RPBE//rev-vdW-DF2 predicts that the reaction CO2* → CO* + O* on Al-terminated Ni2Al3(10-11) (remark: not checked against measurements) has a ΔrE for separately adsorbed species of -0.63 eV.

rev-vdW-DF2 predicts that the reaction CH3OH* → CH3* + OH* on Rh(211) precovered with 1.7 (EtCp) per nm² (1.78 nm² cell) (remark: not checked against measurements) has a ΔrE for separately adsorbed species of -0.92 eV.

r²SCAN+rVV10//rev-vdW-DF2 gives NH2NH* dissociation to NH2N* + H* at the (100) surface of iridium (remark: not checked against measurements) a ΔrE for separately adsorbed species of -0.12 eV.

rev-vdW-DF2 predicts that CH3CH2OH* → CH2CH2OH* + H* on Mo(110) precovered with 1.7 C6H6/nm² (surface cell area 1.75 nm²) (remark: not checked against measurements) has a ΔrE for separately adsorbed species of -0.52 eV.

optB88-vdW//rev-vdW-DF2 gives CHCHCHC* → CCHCHC* + H* on Al/Ru-terminated RuAl(110) (remark: not checked against measurements) a ΔrE for separately adsorbed species of -0.35 eV.

rev-vdW-DF2 gives the reaction Hf(cyclo[CCHCHCHCH])(N(CH3)2)3* → Hf(N(CH3)2)3* + cyclo[CCHCHCHCH]* on Hf/N-terminated HfN(100) (remark: this method puts whole depositions too far uphill; an adsorbate's ring lies on the surface, and has nearly left its metal) a ΔrE for separately adsorbed species of 0.71 eV.

HSE06-D3(BJ)//r²SCAN+rVV10 with a ωB97M-V cluster correction gives the reaction O-AlEt2* + N2H4 → O-AlEt(NHNH2)* + C2H6 (co-reactant's ligand exchange; following O-H* + AlEt3 → O-AlEt2* + C2H6; the grafted Al is bonded to one O and one OH of the surface) on α-cristobalite SiO2(101) with 4.9 single silanols per nm² (1.63 nm² cell) (remark: not checked against measurements) a net energy change from isolated reactants to isolated products of -0.57 eV, a reaction energy from isolated reactants to adsorbed products (before desorption) of -0.85 eV and a gaseous product desorption energy of 0.28 eV.